{"formula": "monoclinic ZrO2", "case": "Al–F defect pair (Al_Zr–F_i), charge -1, spin 1/2, about C1 symmetry, nucleus: Zr with 8 O at 2.05 to 2.36 Å, 2.23 Å from the atom with the most spin", "xc": "DD-PBE0 on HSE06 geometries", "remark": "this charge is never the stable one", "quadrupolar coupling constant of ⁹¹Zr [MHz]": 24.5, "local spin population from Voronoi analysis [electrons]": -0.015}